DFT results

According to RPBE on r²SCAN geometries, Mn solute in hexagonal Re (space group P6$_{3}$/mmc, no. 194) (remark: the same calculation in r2SCAN missed its lab check on differences between solutes) has an equilibrium activation energy for diffusion by the vacancy mechanism, relative to its most stable site of 4.57 eV. According to optB86b-vdW on r²SCAN geometries, Sb solute in hexagonal Hf (space group P6$_{3}$/mmc, no. 194) (remark: the same calculation in r2SCAN missed its lab check on differences between solutes) has an equilibrium activation energy for diffusion by the vacancy mechanism, relative to its most stable site of 3.00 eV. According to r²SCAN, Cd solute in hexagonal Os (space group P6$_{3}$/mmc, no. 194) (remark: this method missed its lab check on differences between solutes) has an equilibrium activation energy for diffusion by the vacancy mechanism, relative to its most stable site of 5.82 eV. According to optB86b-vdW on r²SCAN geometries, Ca solute in cubic W (space group Im$\bar{3}$m, no. 229) (remark: the same calculation in r2SCAN missed its lab check on differences between solutes) has an equilibrium activation energy for diffusion by the vacancy mechanism, relative to its most stable site of 4.70 eV.